HSE run on HgMgCa2P4 in No. 119 finished: density of states N(E) averaged over approximately E_F ± 0.2 eV = 0.087 states/eV per atom
r²SCAN run on Hf2MgN in No. 160 finished: density of states N(E) averaged over approximately E_F ± 0.2 eV = 0.504 states/eV per atom, mean Fermi velocity ⟨v_F⟩ = 3.820 10⁵ m/s, energy relative to the R-3m phase = 11.07 meV/atom
GGA-PBEsol run on CoMn4Ta5 in No. 123 finished: density of states N(E) averaged over approximately E_F ± 0.2 eV = 0.425 states/eV per atom, near-E_F spin polarization = 14.22 %, maximum atom-resolved spin moment = 1.172 μB
LAK run on MgScGa6 in P4/mmm finished: density of states N(E) averaged over approximately E_F ± 0.2 eV = 0.420 states/eV per atom